At the HSE06 ΔSCF on r2SCAN+rVV10 geometries level, an N atom (in C6H20HfLaN3O2; bonded to 2 C, Hf and La) of the adsorbed product of the step La-O-H* + Hf(NMe2)4 → La-O-Hf(NMe2)3* + HNMe2 (earlier: LaCp3 binds at O-H and loses Cp as CpH, then H2O replaces the grafted group's Cp with OH, releasing CpH (twice)) on OH-terminated α-cristobalite SiO2(101) bearing 4.9 single Si–OH groups per square nanometer (coverage 0.61 per nm²) (remark: not checked against measurements; the product may have lower forms) shows a N 1s BE shift from N attached to 2 C and one Hf in TDMAHf vapor of 0.94 eV.
At the LAK on r2SCAN geometries level, an O atom (bonded to 2 In and 1 Ga; 2.79 Å from the defect) at an O vacancy holding one H (charge +1; as H on metal; the missing O was bonded to 1 In, 1 Ga and 1 Zn; nearest metals In at 1.9 Å, Ga at 2.3 Å, Zn at 2.4 Å, In at 2.8 Å and In at 3.4 Å) in amorphous InGaZnO4 (remark: such values missed their lab check; a learned potential made the glass) shows a nuclear quadrupole coupling constant C_Q of ¹⁷O of 2.85 MHz.
According to optB88-vdW//r2SCAN+rVV10, MoCl5 adsorbed on a full inhibitor layer of butanethiol (bound by BuSH + OH* → C4H9S* + H2O; 5.7 per nm²), less one molecule per cell, on wurtzite CoO(0001) with 5.7 bridging OH per nm² (a model of native cobalt oxide) (1.40 nm² cell) (remark: not checked against measurements; it binds more strongly between the inhibitors; its electronic state is in doubt; the adsorbed precursor has a lower state, perhaps behind a barrier; the adsorbed precursor is ionized, so this holds only at about one per cell; this method nearly closes the oxide's gap) has a ΔE_ads for the molecularly adsorbed state (negative = stable) of -1.22 eV.
At the RPBE//rev-vdW-DF2 level, Ru(acac)3 on Ru(0001) with 15.7 preadsorbed Si atoms per nm² (1.59 nm² cell, acac: acetylacetonate) (remark: the same calculation in rev-vdW-DF2 missed its lab check on clean surfaces; the search may have missed a lower arrangement of the layer; it binds differently on the clean surface) shows a shift in adsorption energy vs. the clean surface (positive if weaker) of -0.44 eV.